Zn3Hf3N (Fd-3m) / revTPSS / magnetic moment: 0.00 Bohr magnetons per atom
CuPd2Li (P4/mmm) / r2SCAN meta-GGA / formation energy per atom: -0.30 eV per atom
Mg3NiO4 (Pm-3m), neutral O vacancy, O-rich / r2SCAN+U / formation energy: 6.05 eV
(001)-oriented Sn3Rb2O7 surface (Pnma) / r2SCAN+rVV10 / electron affinity E_ea calculated with a semilocal XC functional: 2.86 eV / ionization potential (semilocal DFT): 5.28 eV
CdTl2Te2 (C2/c), NSP calculation / r2SCAN meta-GGA / formation energy per atom: -0.41 eV per atom
TlPdLa (P-62m), V_{Pd}⁰ center / r2SCAN meta-GGA / M_tot(with vacancy) − M_tot(pristine): 0.00 μ_B
Pt3Rh2Se10 (C2/m) / r2SCAN+rVV10 / magnetic moment: 0.00 Bohr magnetons per atom
HgMgSeS (R3m), Cd_{i} center / r2SCAN+rVV10 (remark: with one Hg atom pushed out of its site, with the framework broken) / single-atom cadmium binding energy in the host: -1.01 eV
Ti2NbGe2 (P4/mbm), compare: mixture / PBEsol against the same mixture relaxed again / energy above the competing phase assemblage at the GGA-PBEsol level: 16 meV atom⁻¹
(001)-oriented Fe5SiB2 surface (I4/mcm) / BEEF-vdW, on RPBE's structures / E_ads(O) from BEEF-vdW: -0.29 eV
(111)-oriented InCu2La2 surface (P4/mbm) / r2SCAN meta-GGA / γ_surf: 1.01 J/m2
(101)-oriented ZnPd2Ba3 surface (Pnma) / r2SCAN meta-GGA / r2SCAN E_ads(H2S, molecular): -0.42 eV
Y4CO3 (Pm-3m) / r2SCAN meta-GGA / mass per unit volume: 5.96 g/cm3 / energy above the convex hull of competing phases: 70 meV atom⁻¹ / E_coh per atom: 6.61 eV per atom / D(E_F): 0.29 per eV per atom
GaCo2Hf2 (P4/mbm) / r2SCAN meta-GGA / modulus of elasticity in shear: 60 GPa / E: 159 GPa
NpGe3 (Pm-3m), (111) surface / RPBE / ΔE_H (RPBE): 0.25 eV / adsorption energy of OH calculated with the RPBE functional: -0.84 eV / RPBE adsorption energy of H relative to that of OH: 1.10 eV
DyCuOSe (P4/nmm) / r2SCAN meta-GGA / electronic part of the relative permittivity at the r²SCAN level: 7.04